Calculated properties

the 2,3-dimethylbutadiene (dmbd) ligand-loss step Ru(dmbd)(CO)<sub>3</sub>* → Ru(CO)<sub>3</sub>* + dmbd* on Ru(10-15) precovered with 5.9 NH per nm² (1.69 nm² cell, dmbd: 2,3-dimethylbutadiene) was studied in rev-vdW-DF2 (remark: this method missed its lab check on clean surfaces' barriers; the layer rearranges into a higher form than its reference, and a lower one may exist; the search may have missed a lower arrangement of the layer), where its TS energy vs. gas-phase reactant equals -2.26 eV.
the reaction HCOOH* → HCO* + OH* on Mo(110) precovered with 1.8 CH2CHCHCH2 per nm² (1.12 nm² cell) was studied in r²SCAN+rVV10//rev-vdW-DF2 (remark: the same calculation in rev-vdW-DF2 missed its lab check on clean surfaces' barriers; the layer has a lower arrangement that the search missed; any barrier to entering the layer is left out), where its TS energy vs. gas-phase reactant equals -1.64 eV.
Within optB88-vdW//rev-vdW-DF2, SiFI3* dissociation to SiI3* + F* over Si-terminated HfSi(210) (lattice constants b < c < a) (remark: the same calculation in rev-vdW-DF2 missed its lab check; it probably has a faster way to split) is found to have a TS energy vs. gas-phase reactant of -1.53 eV.
bond cleavage in N<sub>2</sub>H<sub>4</sub>* yielding NH<sub>2</sub>NH* and H* on the (111) facet of Ir after preadsorption of 1.2 C5H4Et per nm² (1.61 nm² cell) was studied in optB88-vdW//rev-vdW-DF2 (remark: the same calculation in rev-vdW-DF2 missed its lab check on clean surfaces' barriers; any barrier to entering the layer is left out), where its TS energy vs. gas-phase reactant equals -0.60 eV.